DFT results

Within transition-state theory on optB88-vdW//r2SCAN+rVV10, the reaction Hf(NMe2)4 → C8H23HfN4* + H* (by C-H scission; Hf(NMe2)4 = tetrakis(dimethylamido)hafnium) at a full inhibitor layer of aniline (bound by aniline → C6H6N* + ½ H2; 3.9 per nm²), less one molecule per cell, on bare copper(100) (at a gas pressure of 10 Pa, in a 1.01 nm² simulation cell) (remark: not checked against measurements; from a constrained structure, not a true saddle; the inhibitors move aside, over an unknown barrier; with estimated vibrations) is found to have an activation energy for reaction out of the adsorbed state from the Arrhenius equation at 250 °C of 1.29 eV, a base-10 logarithm of the unimolecular rate constant from the adsorbed state in s⁻¹ at 250 °C of -2.5 and a decadic logarithm of the reaction probability per incident molecule at 250 °C of -9.9.